Simulation summary

CrSCl (space group R3m, #160) | r2SCAN+rVV10 | electron DOS effective mass 2.3 m₀ | effective conduction band density of states (300 K) 8.9e+19 cm^-3 | energy separation to the next conduction band of the same spin 0.47 eV | energy of the opposite-spin conduction band minimum above the CBM 0.27 eV | hole eff. mass 3.6 m₀ | density of states effective mass of holes 6.9 m₀
Ti5TaAl4 (space group P4/mmm, #123) | r2SCAN | electronic density of states at the Fermi level N(EF) 0.61 per eV per atom
Sc8RhIn3 (space group P6_3mc, #186) | r2SCAN | CIELAB lightness L* 77 | a* 1 | yellowness (b*) 6 | colour coordinate C* (CIELAB) 6
Zr2Ru5AlSi2 (space group P4/mbm, #127) | r2SCAN | Ru–Si nearest-neighbor distance 2.33 Å | Ru–Al nearest-neighbor distance 2.64 Å | Zr–Si nearest-neighbor distance 2.72 Å
Ca3Te2Se (space group Immm, #71) | r2SCAN+rVV10 | formation energy relative to the convex hull 23 meV per atom | cohesive energy Ec 4.43 eV per atom | mass density 4.21 g/cc | spin-orbit-corrected formation energy per atom -2.034 eV per atom
C6H7ClINO4 (space group P-1) | r2SCAN+rVV10 | energy separation between the two highest valence bands 0.01 eV
ordered Ba0.8Sr0.2SnO3 (space group R-3m, #166) | r2SCAN | ⟨q_Bader⟩(Ba) 1.58 e | ⟨q_Bader⟩(Sr) 1.65 e | ⟨q_Bader⟩(Sn) 2.60 e | ⟨q_Bader⟩(O) -1.40 e
ZrRu2Si2 (space group I4/mmm, #139) | r2SCAN | Ru–Si nearest-neighbor distance 2.34 Å | Zr–Ru nearest-neighbor distance 3.10 Å
BaSrZnAs2 (space group Cmc21) | r2SCAN+rVV10 | theoretical volume deformation potential of the minimum direct band gap -2.48 eV | hydrostatic bulk modulus 43.8 GPa
FrCuZrS3 (space group Cmcm, #63) | r2SCAN | formation energy per atom -1.5 eV per atom
Cs2NaAu3(CN)6 (space group P6_3/mmc, #194) | r2SCAN | per-atom electron population of the occupied N(2p) states 3.6 | DOS-weighted average of E − E_VBM over occupied N 2p states -2.94 eV
Cr2TaSe6 (space group C2/m, #12) | r2SCAN+rVV10 | electronic density of states at the Fermi level N(EF) 0.33 per eV per atom